Calculated properties

At the optB86b-vdW on r2SCAN geometries level, Ru migration by the vacancy mechanism in NbN (P-6m2) (on Nb's site, paired with a vacancy of Nb) (remark: the same calculation in r2SCAN missed its lab check) shows an extrinsic diffusion activation energy (fixed vacancy concentration) of 2.15 eV.
At the B2GP-PLYP-D3(BJ)//ωB97X-D3(BJ) level, the gas-phase dissociation Si(O)HMe → Si(O)Me + H (remark: not checked against measurements) shows a BDE(0 K) of 3.50 eV.
According to r2SCAN+rVV10, a surface Ru atom (bonded to 9 Ru, and to 2 C of the adsorbate; 0.1 Å above the adsorbate-free surface's top heavy atom; one of 2 alike) beside intact adsorbed HfCp2Me2 on pristine ruthenium (0001) substrate (coverage 0.99 per nm²) (remark: at best metastable, as a reacted form is lower) has a d<sub>min</sub>(Ru–Ru) of 2.66 angstrom, a largest bond length d(Ru–Ru) of 2.73 angstrom, a shortest Ru–C_ads bond distance of 2.28 angstrom and a max. Ru-C bond length (substrate-adsorbate) of 2.29 angstrom.
According to DFT-r2SCAN, an O atom (bonded to 4 Zn; 3.43 Å from the defect) at an O vacancy (charge 0; the missing O was bonded to 2 In and 2 Zn; nearest metals Zn at 1.7 Å, In at 2.0 Å, Zn at 2.3 Å, In at 2.5 Å and In at 3.2 Å) in amorphous In-Ga-Zn oxide (In:Ga:Zn = 3:1:2) (remark: not checked against measurements; a learned potential made the glass; it may ionize in a larger cell; with the core hole its sign may differ) has an O 1s binding energy shift in the initial-state approximation, relative to the O mean in the pristine film of 0.57 eV and an O 1s binding energy shift in the initial-state approximation, relative to the same atom without the defect of 0.15 eV.
According to DFT-HSE06, a Si-on-N antisite defect adjacent to a N vacancy in beta-Si<sub>3</sub>N<sub>4</sub> (charge -1, spin 1/2, on the N site with 3 Si at a mean 1.74 Å and the N site with 3 Si at a mean 1.74 Å, about C1 symmetry, nucleus: Si with 2 N at 1.77 Å and 2 Si at 2.17 to 2.48 Å, 3.1 Å from the atom with the most spin) (remark: this charge is never the stable one; the isotropic part lacks core polarization) has a ²⁹Si A-tensor principal component of least magnitude of -150 MHz, a ²⁹Si hyperfine parameter A<sub>2</sub> (principal values ordered by magnitude) of -154 MHz and a largest-magnitude principal component of A(²⁹Si) of -167 MHz.
According to ωB97M-V//ωB97X-D3(BJ), gaseous AlCl2 (name: aluminium dichloride) has an Al 3s character of the added electron's orbital in the geometry-optimised anion of 54 %, a Cl 3p character of the added electron's orbital in the geometry-optimised anion of 23 %, an Al 3p character of the added electron's orbital in the geometry-optimised anion of 18 %, a portion of the geometry-optimised anion's extra-electron orbital falling outside the shells occupied in the free atoms of 5 % and an RMS radius of the excess-electron orbital in the relaxed anion of 2.0 angstrom.
According to ωB97M-V/SMD//B3LYP-D4, the Si(OH)F<sub>2</sub>-OSiH<sub>3</sub> cluster model of SiO<sub>2</sub> in the second intermediate state of silicon–oxygen bond scission by NH<sub>2</sub>O⁻ in water (3 further explicit waters, etchant at 1 mol/L, associative path; at this point: adduct) has a WBI of the Si–O bond to the leaving group of 0.53, a partial charge on the central Si from IAO population analysis of 1.87 e and an IAO charge on the leaving O of -1.02 e.
At the HSE06 on r2SCAN geometries level, an O atom (bonded to 2 In and 1 Ga at 1.84 to 2.14 Å) in In-Ga-Zn oxide (amorphous, 2:2:1 metal atomic ratio) (defect-free, quenched sample 8) (remark: such values missed their lab check; a learned potential made the glass) shows a nuclear quadrupole coupling constant C_Q of ¹⁷O of 5.38 MHz.
According to optB88-vdW//rev-vdW-DF2, SiHF3 adsorbed on Mo(111) (remark: the same calculation in rev-vdW-DF2 missed its lab check; some starts fell apart, so it may be short-lived) has a binding energy to the surface (negative if bound) of -0.39 eV and a formation energy (gas-phase references: HF, SiH<sub>4</sub>, H<sub>2</sub>) of -4.46 eV.
According to scalar-relativistic Hartree-Fock, a neutral Mn atom interacting with a neutral Rb atom in vacuum (lowest electronic state found, relative to the separate atoms) (remark: not checked against measurements) has an energy relative to the separated atoms at R = 3.25 Å of 0.491 eV and an energy relative to the separated atoms at R = 3.5 Å of 0.256 eV.
According to HSE06 on r2SCAN geometries, an H atom (of a hydroxyl; nearest O at 0.989 and 1.70 Å; its O has Zn at 1.92 Å (which has 3 O), Zn at 2.15 Å (5 O), In at 2.18 Å (7 O)) at interstitial H (charge -1; as a hydroxyl; nearest metals Zn at 2.5 Å, Zn at 2.6 Å, In at 2.6 Å, In at 2.8 Å and Ga at 2.9 Å) in amorphous InGaZnO4 (remark: such values missed their lab check, which had only other elements; a learned potential made the glass; metals trap two of the electrons, and in HSE06 such forms are almost never as stable as charge +1; includes a lasting rearrangement of the glass) has a NQCC C_Q for ²H of 0.216 MHz and a quadrupolar asymmetry parameter η<sub>Q</sub> of 0.07.
According to DFT-r2SCAN, substitutional N_O in the a-Ta<sub>2</sub>O<sub>5</sub>-based stack between TiN(001) electrodes, O excess 5.2 nm⁻² (2.0 Å from the electrode's outer plane at interface 1, at a site bonded to 1 Ta + 1 Ti, 8.6×10¹³ per cm²) (remark: one site in one model; not checked against measurements) has a defect formation energy for electrons exchanged with the electrode Fermi level, with respect to N<sub>2</sub> and O<sub>2</sub> molecules of 3.68 eV.
According to PBEsol ΔSCF on r2SCAN+rVV10 geometries, a surface Al atom (bonded to F and 4 O, and to N of the adsorbate; 1.6 Å below the adsorbate-free surface's top heavy atom) beside intact adsorbed trisilylamine on amorphous Al<sub>2</sub>O<sub>3</sub> surface at a coverage of 7.2 F atoms per nm² (coverage 0.90 per nm²) (remark: its lab check passed, but had no case like this; one small patch, and a learned potential made the glass; the surface is metastable, as it has a lower form; its calibration, in a metal, may not carry over) has an Al 2p3/2 core-electron binding energy (CEBE) from the adsorbate-free substrate's vacuum level on a scale anchored to one measured line of 81.41 eV.
At the HSE06-D3(BJ)//r2SCAN+rVV10 with a ωB97M-V cluster correction level, the etch step (*O)2SiF2 + HF(g) + HF(g) → (*O)SiF3 + *OH + HF(g) (HF breaking the Si-O back bond, with a second HF as the proton's relay; once the site has reacted with 1 HF) on a-SiO<sub>2</sub> with a free-OH surface coverage of 1.4 groups/nm² (at the Si that starts bonded to F at 1.58, F at 1.58, O at 1.59 and O at 1.60 Å, whose 1.60 Å bond breaks, 1.45 nm² cell) (remark: not checked against measurements; a better way to the gas may need less; one patch of a glass that a learned potential made; one site of one small amorphous model; the surface is metastable, as it has a lower form) shows a desorption energy of the gas-phase product of 0.45 eV.
At the scalar-relativistic r2SCAN level, a neutral Li atom interacting with a neutral Nb atom in vacuum (lowest electronic state found, classical scattering by the repulsive part of the potential, Nb striking Li at rest, by laboratory energy) (remark: not checked against measurements) shows a −(1/N)(dE/dx)_n at E = 1439 eV of 373 eV Å², a −(1/N)(dE/dx)_n at E = 4316 eV of 573 eV Å², a −(1/N)(dE/dx)_n at E = 14387 eV of 815 eV Å² and a −(1/N)(dE/dx)_n at E = 43161 eV of 911 eV Å².
According to DFT-r2SCAN, NiAl (Pm-3m, no. 221) (under a constant hydrostatic pressure of 8 GPa, in tension along [100], other stresses relaxed, stress and strain counted from the hydrostatic state) (remark: past the first instability in r2SCAN) has an enthalpy change ΔH at a tensile strain of 40% of 364.6 meV per atom, an enthalpy change ΔH at a tensile strain of 42.5% of 419.6 meV per atom, an enthalpy change ΔH at a tensile strain of 45% of 478.7 meV per atom, an enthalpy change ΔH at a tensile strain of 47.5% of 541.2 meV per atom, an enthalpy change ΔH at a tensile strain of 50% of 606.6 meV per atom and an enthalpy change ΔH at a tensile strain of 52.5% of 674.3 meV per atom.
According to r2SCAN molecular dynamics, one impact of a neutral 15 eV He atom on pristine tungsten (100) surface (incident along the normal, on a line that passes 0.42 Å from W at the top and 1.76 Å from W 1.5 Å below the top, slab at 0 K, depths below the host's highest atom, negative above it) (remark: one trajectory, not a mean) has an instantaneous penetration depth of the projectile at 14.7 fs of -1.47 angstrom, an instantaneous penetration depth of the projectile at 17.3 fs of -1.92 angstrom, an instantaneous penetration depth of the projectile at 19.8 fs of -2.38 angstrom, an instantaneous penetration depth of the projectile at 22.3 fs of -2.84 angstrom, an instantaneous penetration depth of the projectile at 24.8 fs of -3.31 angstrom and an instantaneous penetration depth of the projectile at 27.3 fs of -3.77 angstrom.
According to r2SCAN+rVV10, a full inhibitor layer of (diethylamino)trimethylsilane (bound by SiMe3(NEt2) + H* → SiC3H9* + C4H11N) on a-HfO<sub>2</sub> (6.7 OH/nm²) (1.19 nm² cell, 2.5 molecules per nm²) (remark: one patch of a glass that a learned potential made) has a widest opening diameter with the most weakly bound molecule removed of 4.7 angstrom, a fraction of the surface shadowed by the molecules' van der Waals spheres of 0.75, a maximum opening diameter of 3.8 angstrom and an average layer height above the surface, taken at the molecules' uppermost atoms of 3.2 angstrom.
At the PBE0-D3(BJ) level, gaseous Cu(hfac)2(PMe3) (hfac: hexafluoroacetylacetonato) shows an electric dipole moment of 6.64 D, a HOMO level of -7.22 eV, a calculated HOMO-LUMO energy gap of 4.32 eV, an E<sub>ZPE</sub> of 654.3 kJ mol⁻¹, a standard entropy S° at 298 K of 884 J/(mol K) and a harmonic frequency of the strongest IR band of 1239 1/cm.
At the DFT-PBEsol level, Hf<sub>0.5</sub>Zr<sub>0.5</sub>O<sub>2</sub>:Y,Ce (P21/c monoclinic), Y on 12.5% and Ce on 6.25% of cation sites, compensating vacancies on 3.12% of O sites (stress-free, one quasi-random Hf13Zr13Y4Ce2O62 cell) (remark: not checked against measurements; the polar phase is strongly distorted; a more distorted form of the stress-free polar phase is lower; the monoclinic phase is strongly distorted) shows a ΔE vs. Pca2_1 of -16.2 meV per formula unit.
According to harmonic transition-state theory on r2SCAN+rVV10//rev-vdW-DF2, the dissociation of adsorbed RuCl₂(CO) into adsorbed RuCl₂ and CO on the Al-terminated RuAl(100) surface (remark: the same calculation in rev-vdW-DF2 missed its lab check on barriers; the saddle has no imaginary mode on a rigid slab) has a log10 of the rate constant of the forward reaction in s⁻¹ at 200 °C of -9.9, a log10 of the rate constant of the forward reaction in s⁻¹ at 300 °C of -5.8, a log10 of the rate constant of the forward reaction in s⁻¹ at 400 °C of -2.8 and a log10(k<sub>rev</sub>/s⁻¹) at 300 °C, per site at unit coverages of 7.7.
At the DFT-r2SCAN level, polar orthorhombic (Pca21) ZrO2 with Sc on 6.25% of the cation sites and Ta on 6.25% of the cation sites (stress-free, one quasi-random Zr28Sc2Ta2O64 cell, uniform polarization reversal with the polar and spacer layers swapping roles) (remark: not checked against measurements; another path to the same state is lower) shows an activation barrier for ferroelectric switching of 64.5 meV per formula unit.
At the CCSD(T)//ωB97X-D3(BJ) level, the gas-phase EI fragmentation pathway SiClI + e⁻ → SiCl + I⁺ + 2e⁻ (remark: not checked against measurements) shows a thermodynamic threshold energy at 0 K of 13.12 eV.
At the PBE0-D3(BJ)/SMD//B3LYP-D4 with no outer waters level, the reaction [MoO<sub>3</sub>(C<sub>2</sub>H<sub>4</sub>NO<sub>2</sub>)(OH)]²⁻ + C<sub>2</sub>H<sub>5</sub>NO<sub>2</sub> ⇌ [MoO<sub>3</sub>(C<sub>2</sub>H<sub>4</sub>NO<sub>2</sub>)<sub>2</sub>]²⁻ + H<sub>2</sub>O in aqueous solution (ligand, in any protonation state: glycinate) (remark: not checked against measurements, and ωB97M-V/SMD's mean absolute error on binding constants is 8.1 log units) shows a log K at 25 °C of 3.1.